DFT results

ordered As0.5P1.5Ga0.5Al0.5 (space group P3m1) was studied in GGA-PBE, where its enthalpy of formation equals -0.15 eV/atom.
Within DFT-LDA, FePd (space group Pm-3m) (remark: not the ground state) is found to have an enthalpy of formation of 0.17 eV/atom.
Within PET-MAD-S 1.6 (machine-learned potential), Ge2Mo3C3Sn2 (space group P3m1) (remark: doubtful: it includes the strain energy of another functional's geometry) is found to have an enthalpy of formation of 0.55 eV/atom.
Al2PCl (space group Pmn21) was studied in GGA-PBE, where its enthalpy of formation equals -0.61 eV/atom.
Ge7Si9 (space group P3m1) was studied in r²SCAN, where its enthalpy of formation equals 0.03 eV/atom.
CdPTe3 (space group C2/m) was studied in PET-OMAD-S+D3(BJ) (machine-learned potential), where its enthalpy of formation equals 0.01 eV/atom.
CaTaPd4P4 (space group C2/m) was studied in r²SCAN, where its enthalpy of formation equals -0.59 eV/atom.
Within GGA-PBE, ScInSiGeO7 (space group P1) is found to have an enthalpy of formation of -2.36 eV/atom.
Within GGA-PBEsol, YGaAl2N4 (space group P-42m) is found to have an enthalpy of formation of -1.13 eV/atom.
Measurements on Ge3N4 (phase not stated) find a formation enthalpy of -68.2 kJ/mol, or -0.101 eV/atom (298 K). Within GGA-PBEsol, α-Ge3N4 is found to have an enthalpy of formation of -0.16 eV/atom.
Ag2F3 (space group R-3c) was studied in SevenNet-l3i5 (machine-learned potential) (remark: doubtful: it relaxed to a cell whose proportions differ from the given one's by over 8%), where its enthalpy of formation equals -1.11 eV/atom.
Within PBE+D4, In2GaP3 (space group P3m1) is found to have an enthalpy of formation of -0.26 eV/atom.